## YSH in P-6m2, +1.6% biaxial strain in the (11-20) plane
PBEsol on HSE06 bands + spin-orbit coupling results
one-third of the trace of the electron mobility tensor at room temperature: 220.2 cm²/(V s)
mean mobility of electrons parallel to the strained plane at room temperature: 196.9 cm²/(V s)
cross-plane electron mobility (normal to the strained plane, 300 K): 267.0 cm²/(V s)
hole mobility at room temperature averaged over x, y and z: 254.8 cm²/(V s)
average μh in the strain plane at room temperature: 218.3 cm²/(V s)
component of the hole mobility tensor normal to the strained plane at room temperature: 327.9 cm²/(V s)